First-principles data

beta-trisilicon tetranitride, boron-hydrogen pair (B_{Si}–H_{i}), total spin moment of 0 μB in the 0 charge state and 1 μB in the -1 charge state, with a metastable structure in the 0 charge state
functional: r2SCAN meta-GGA
remark: a lower electronic state was found; one charge is never the lowest (negative U); one vibration describes it poorly; from an extrapolated curve; such barriers missed their lab check, and real ones can be far lower
classical activation energy for electron capture at charge 0, from the CC diagram: 0.43 eV
activation barrier for capture of an electron at charge 0, Marcus model: 0.39 eV
hole capture barrier from Marcus theory (initial charge state -1): 0.04 eV

InGaZnO4 (indium gallium zinc oxide) (space group #10), hydrogen-oxygen pair (H_{i}–O_{i}), cation-ordered structure, total magnetic moment 1 μB for q = 0 and 0 μB for q = -1
functional: DD-r²SCAN
remark: one charge is never the lowest (negative U); the carrier changes its orbital on the way; such barriers missed their lab check, and real ones can be far lower
classical activation energy for electron capture at charge 0, from the CC diagram: 0.03 eV
activation barrier for capture of an electron at charge 0, Marcus model: 0.06 eV
hole capture barrier from Marcus theory (initial charge state -1): 0.04 eV

baddeleyite-type hafnium(IV) oxide, molybdenum on the hafnium site, μ_tot(q = 0) = 2 μB, μ_tot(q = -1) = 3 μB
functional: HISS
remark: such barriers missed their lab check, and real ones can be far lower
classical activation energy for electron capture at charge 0, from the CC diagram: 0.07 eV
activation barrier for capture of an electron at charge 0, Marcus model: 0.09 eV

diamond cubic Si (space group Fd-3m), Se on Si's site next to Se on Si's site, net spin 0 μB at charge +2 and 1 μB at charge +1
functional: HSE06 hybrid DFT
remark: from an extrapolated curve; such barriers missed their lab check, and real ones can be far lower
classical activation energy for electron capture at charge +2, from the CC diagram: 2.30 eV

α-quartz silicon(IV) oxide (space group #154), hydrogen-oxygen pair (H_{i}–O_{i}), total spin moment of 1 μB in the 0 charge state and 0 μB in the -1 charge state, with a metastable structure in the -1 charge state
functional: DD-r²SCAN
remark: such barriers missed their lab check, and real ones can be far lower
classical activation energy for electron capture at charge 0, from the CC diagram: 1.84 eV
activation barrier for capture of an electron at charge 0, Marcus model: 1.01 eV
hole capture barrier from Marcus theory (initial charge state -1): 0.50 eV

4H-SiC (space group P63mc), interstitial Mo, net spin 1 μB at charge +1 and 0 μB at charge 0
functional: HISS
remark: such barriers missed their lab check, and real ones can be far lower
classical activation energy for electron capture at charge +1, from the CC diagram: 0.96 eV
activation barrier for capture of an electron at charge +1, Marcus model: 0.53 eV
hole capture barrier from Marcus theory (initial charge state 0): 2.37 eV